formula  space group  case  functional  remark  result
VSi2  P6222  0.2 at.% excess Si  r2SCAN + transition-state theory with r2SCAN vibrations  this method missed its lab check on diffusion in compounds; leaves out a mechanism that could be faster; a lower path may exist; uses lower magnetic states in which it wasn't relaxed  activation energy for net-transport (non-tracer) diffusion of V in the basal plane at 300 °C 4.74 eV; log10 of the mass-transport (not tracer) diffusion coefficient of V in cm²/s at 100 °C in the basal plane -66.4; log10 of the mass-transport (not tracer) diffusion coefficient of V in cm²/s at 300 °C in the basal plane -44.1; log10 of the mass-transport (not tracer) diffusion coefficient of V in cm²/s at 400 °C in the basal plane -38.0; D0 of V for net transport (not tracer), ⟂ c 0.004 cm²/s; basal-plane activation volume ΔV* of the net-transport diffusion coefficient of V (not the tracer coefficient) 0.64 atomic volumes
vanadium trialuminide (Al3V)  #139  D0_22 structure, 0.2 at.% excess Al  r2SCAN + transition-state theory with r2SCAN vibrations  this method missed its lab check on diffusion in compounds; a lower path may exist; uses lower magnetic states in which it wasn't relaxed  Ea of V net-transport diffusivity (not tracer) at 300 °C, ∥ c 4.87 eV; log10 of the mass-transport (non-tracer) diffusion coefficient of V along the c axis in cm²/s at 100 °C -65.5; log10 of the mass-transport (non-tracer) diffusion coefficient of V along the c axis in cm²/s at 300 °C -42.5; log10 of the mass-transport (non-tracer) diffusion coefficient of V along the c axis in cm²/s at 400 °C -36.1; D0 of V for net transport (not tracer), ∥ c 2 cm²/s; c-axis diffusion activation volume of V for net transport, not tracer diffusion 1.44 atomic volumes